wurtzite ZnO, copper substituting for zinc complexed with nitrogen substituting for oxygen, charge -1, spin 1/2, about C3v symmetry; DD-PBE0 on HSE06 geometries; total net spin on copper atoms: 0.68 electrons; total net spin on nitrogen atoms: 0.19 electrons; total net spin on oxygen atoms: 0.10 electrons; total net spin on zinc atoms: 0.03 electrons
monoclinic HfO2 in P21/c, no. 14, strontium substituting for hafnium complexed with copper at an interstitial site, charge +2, spin 1/2, about C1 symmetry; HSE06; total net spin on copper atoms: 0.00 electrons; total net spin on hafnium atoms: -0.03 electrons; total net spin on oxygen atoms: 1.01 electrons; total net spin on strontium atoms: 0.02 electrons